{"compound": "an O vacancy near the interface of La-doped HfO2/SiO2 on Si(001)", "system": "4.8 Å into the amorphous HfO2 from interface 2, the first interface of SiO2 with HfO2, total charge 0, reaction: the O vacancy + H2 → 2 H on its cations", "method": "HISS + transition-state theory with a kT/h prefactor", "remark": "one path at one site in one model; not checked against measurements", "log10 of the zero-point-corrected reverse rate per second (at 125 °C)": -19.0, "log10 of the zero-point-corrected reverse rate per second (at 400 °C)": -5.7}
{"compound": "O vacancy near the interface of SiO2 on the ±c polar faces of 4H-SiC", "system": "3.1 Å into the amorphous SiO2 from interface 1, the Si face, (0001), of 4H-SiC against SiO2, total charge 0, reaction: Si-Si + a free H atom → Si• + H-Si, or a bridge of H", "method": "r2SCAN+rVV10 + transition-state theory with a kT/h prefactor", "remark": "one path at one site in one model; not checked against measurements", "log10 of the zero-point-corrected reverse rate per second (at 125 °C)": -10.4, "log10 of the zero-point-corrected reverse rate per second (at 400 °C)": -0.7}
{"compound": "a regular O atom near the interface of SiO2 on Si0.5Ge0.5(001) strained to Si", "system": "0.5 Å into the amorphous SiO2 from interface 1, total charge +1, reaction: H in a bond of the channel → H on the interface's O", "method": "HISS + transition-state theory with a kT/h prefactor", "remark": "one path at one site in one model; not checked against measurements", "log10 of the zero-point-corrected reverse rate per second (at 125 °C)": -3.4, "log10 of the zero-point-corrected reverse rate per second (at 400 °C)": 3.5}
{"compound": "silicon dangling bond with two O back-bonds and one Si back-bond near the SiO2/Si(110) interface", "system": "1.4 Å into the amorphous SiO2 from interface 1, total charge 0, reaction: Si-H + NH3 → Si-NH2 + H2", "method": "HISS + transition-state theory with a kT/h prefactor", "remark": "one path at one site in one model; an end point may not be fully relaxed; more than one step, with one saddle converged; not checked against measurements", "log10 of the zero-point-corrected reverse rate per second (at 125 °C)": -15.2, "log10 of the zero-point-corrected reverse rate per second (at 400 °C)": -3.5}
{"compound": "a Ge dangling bond (backed by three Si) near the interface of SiO2 on relaxed Si0.75Ge0.25(001)", "system": "0.5 Å into the Si0.75Ge0.25 from interface 2, total charge 0, reaction: Ge• + NH3 → Ge-NH2 + H", "method": "HSE06 + transition-state theory with a kT/h prefactor", "remark": "one path at one site in one model; the bonds that change differ from those named; the released atom ends up bonded, not free; an end point may not be fully relaxed; the products have a lower arrangement; not checked against measurements", "log10 of the zero-point-corrected reverse rate per second (at 125 °C)": 8.7, "log10 of the zero-point-corrected reverse rate per second (at 400 °C)": 10.7}
{"compound": "ordinary bond between two As atoms in the near-interface region of Al2O3 on (001)-oriented, As-terminated GaAs", "system": "1.5 Å into the GaAs from interface 2, the lower As-terminated (001) face of GaAs against Al2O3, total charge 0, reaction: As-As + H2O → As-OH + H-As", "method": "HISS + transition-state theory with a kT/h prefactor", "remark": "one path at one site in one model; may include a change elsewhere in the stack; not checked against measurements", "log10 of the zero-point-corrected reverse rate per second (at 125 °C)": -7.9, "log10 of the zero-point-corrected reverse rate per second (at 400 °C)": 0.8}
{"compound": "a regular Hf-O bond near the interface of amorphous HfO2 on amorphous SiO2 (model 2)", "system": "0.9 Å into the amorphous HfO2 from interface 1, total charge 0, reaction: among the atoms of Hf-O + H2, a step that breaks Hf-O and H-H and forms Hf-O, Hf-H, Hf-O and O-H", "method": "HSE06 + transition-state theory with a kT/h prefactor", "remark": "one path at one site in one model; a more direct path may be much lower; may include a change elsewhere in the stack; the end differs between HSE06 and r2SCAN; not checked against measurements", "log10 of the zero-point-corrected reverse rate per second (at 125 °C)": 6.7, "log10 of the zero-point-corrected reverse rate per second (at 400 °C)": 9.5}
{"compound": "Si dangling bond back-bonded to two Si and one O near the Al2O3/Si(001) interface", "system": "0.6 Å into the Si from interface 2, the lower (001) face of Si against Al2O3, total charge 0, reaction: Si• + NH3 → Si-NH2 + H", "method": "LC-ωPBE + transition-state theory with a kT/h prefactor", "remark": "one path at one site in one model; the bonds that change differ from those named; the released atom ends up bonded, not free; not checked against measurements", "log10 of the zero-point-corrected reverse rate per second (at 125 °C)": -1.7, "log10 of the zero-point-corrected reverse rate per second (at 400 °C)": 4.5}